{"formula": "W4Mo4Cr", "sg": "Fmmm, orthorhombic", "xc": "vdW-DF2", "density of states within about 0.2 eV of the Fermi energy [states/eV per atom]": 0.630}
{"formula": "Pt7Ag2", "sg": "P-31m, trigonal", "xc": "PET-MAD-S 1.6 (machine-learned potential)", "bulk modulus B0 [GPa]": 197}
{"formula": "NiCuAl", "sg": "I4mm, tetragonal", "case": "neutral N_i defect, 27 atoms/cell", "xc": "GGA-PBEsol", "density of states within about 0.4 eV of the Fermi energy [states/eV per atom]": 0.390}
{"formula": "CdZnO2", "sg": "I-42d, tetragonal", "case": "neutral V_Zn defect, 32 atoms/cell", "xc": "PBEsol+D3(BJ)", "net magnetic moment of the simulation cell (spin only) [μB]": 1.909, "highest spin moment of any atom [μB]": 0.323}
{"formula": "AlGeO3 (10-10) surface", "sg": "P-31m, trigonal", "case": "4.2 Å thick film", "xc": "GGA-PBEsol", "E_vac − E_VBM [eV]": 6.6}
{"formula": "MnSn2O2Cl2", "case": "free-standing 2D crystal", "xc": "r²SCAN", "E_vac − E_VBM [eV]": 5.4}
{"formula": "ScAlTiO5", "sg": "Cmc21, orthorhombic", "case": "P_O defect (site 1 of 5), sublattice concentration 1/30", "xc": "HSE", "mean dopant–neighbour distance over the 4 closest atoms [Å]": 2.556, "per-atom volume change ΔV/V0 [%]": 0.585}
{"formula": "Nb3Ru7Ir2", "sg": "P-4m2", "case": "neutral Ir vacancy, 48-atom cell", "xc": "r²SCAN", "remark": "doubtful: the average over energy may be far from the value at the Fermi level itself, and can even change the other way", "density of states within about 0.4 eV of the Fermi energy [states/eV per atom]": 0.957}
{"formula": "KNbO3", "sg": "P4mm", "case": "Na substituting for K, 1 in 8", "xc": "LDA", "remark": "doubtful: it includes the strain energy of another functional's geometry", "ΔE_sub [eV]": 0.5}
{"formula": "Pt6PdSn", "sg": "P4/mmm", "case": "neutral Sn-on-Pd antisite, 32-atom cell", "xc": "r²SCAN", "density of states within about 0.4 eV of the Fermi energy [states/eV per atom]": 0.892}
{"formula": "FePt5", "sg": "P-62m, hexagonal", "xc": "r2SCAN+rVV10", "cell volume per atom [Å³/atom]": 15}
{"formula": "Sc3IrGa5 (10-10) surface", "sg": "P-62m, hexagonal", "case": "11.4 Å thick film", "xc": "HSE", "theoretical energy band gap [eV]": 0.0}
{"formula": "MoPt2Cu", "sg": "P4/mmm", "case": "(110) surface, 7.8 Å film", "xc": "GGA-PBEsol", "workfunction [eV]": 5.0}
{"formula": "CaAgAsO4", "sg": "I-4", "xc": "GGA-PBEsol", "lowest q = 0 optical phonon frequency ν_opt (minus sign if imaginary) [cm-1]": 47.53, "mean clamped-ion dielectric constant": 3.116, "n∞ (orientational average)": 1.765}
{"formula": "Sc4Ru3Co", "sg": "I4/mmm, tetragonal", "case": "neutral H_i defect, 32 atoms/cell", "xc": "GGA-PBEsol", "density of states within about 0.4 eV of the Fermi energy [states/eV per atom]": 0.803}
{"formula": "Ir3Rh3Co10", "sg": "C2", "xc": "r²SCAN", "net spin moment [μ_B/atom]": 1.6}